First-principles data

| compound | system | theory | remark | Ca 2p binding energy minus that of calcium substituting for gallium in charge state -1 [eV] |
|---|---|---|---|---|
| monoclinic gallia | (Ca_{Ga}–Al_{Ga}) defect complex, charge -1, on the Ga site with 6 O at 1.94 to 2.07 Å, atom: Ca with 6 O at 2.16 to 2.32 Å, part of the defect | PBEsol ΔSCF on r2SCAN geometries | such values missed their lab check, which had only other elements | 0.01 |